{"formula": "amorphous TiO2 film surface with an areal OH density of 4.1/nm²", "case": "TiCl4 adsorbed on a full inhibitor layer of butanethiol (bound by BuSH + OH* → C4H9S* + H2O; 2.7 per nm²), lateral cell area: 1.46 nm²", "xc": "r2SCAN+rVV10", "remark": "one patch of a glass that a learned potential made", "minimum Ti(molecule)–S(inhibitor) distance [Å]": 2.63, "shortest distance from the molecule's Cl to the surface's Ti [Å]": 2.52, "shortest distance from the molecule's Ti to the surface's O [Å]": 2.07, "precursor Ti height above the top non-hydrogen atom of the undisturbed layer [Å]": -2.9, "Bader net charge of the adsorbate [e]": -0.16}